Computed values

Within DFT-r2SCAN, Sc migration by the vacancy mechanism in TiAl3 (I4/mmm) (on Al's site, paired with a vacancy of Al, rich limits set by the pure elements or spontaneous vacancies, ignoring other compounds) (remark: this method missed its lab check; an upper bound; diffusion in real samples may be far faster) is found to have a diffusion activation energy at the equilibrium vacancy concentration under Ti-rich conditions of 3.10 eV and a diffusion activation energy at the equilibrium vacancy concentration under Al-rich conditions of 3.68 eV.
Vacancy-mediated Cr diffusion in orthorhombic Ni2Si (Pnma) (Ni-site species + V_Ni pair, cell setting b < a < c, chemical-potential range cut off by elemental precipitation or spontaneous vacancies, stability against other compounds not imposed) was studied in optB86b-vdW on r²SCAN geometries (remark: the same calculation in r2SCAN missed its lab check; diffusion in real samples may be far faster), where its diffusion activation energy at the equilibrium vacancy concentration under Ni-rich conditions equals 2.49 eV and its diffusion activation energy at the equilibrium vacancy concentration under Si-rich conditions equals 1.69 eV.
Within RPBE on r²SCAN geometries, vacancy-mediated Ta diffusion in hexagonal Pd2Si (P-62m) (at a Pd lattice site with a paired Pd vacancy, rich limits bounded by the pure elements or by spontaneously forming vacancies, no competing compounds included) (remark: the same calculation in r2SCAN missed its lab check; diffusion in real samples may be far faster) is found to have a diffusion activation energy at the equilibrium vacancy concentration under Pd-rich conditions of 2.80 eV and a diffusion activation energy at the equilibrium vacancy concentration under Si-rich conditions of 1.81 eV.
In migration by the vacancy mechanism in Nb4N3 (I4/mmm) (on Nb's site, paired with a vacancy of Nb, rich limits set by the pure elements or spontaneous vacancies, ignoring other compounds) was studied in PBEsol on r²SCAN geometries (remark: the same calculation in r2SCAN missed its lab check; diffusion in real samples may be far faster), where its diffusion activation energy at the equilibrium vacancy concentration under Nb-rich conditions equals 5.41 eV and its diffusion activation energy at the equilibrium vacancy concentration under N-rich conditions equals 3.37 eV.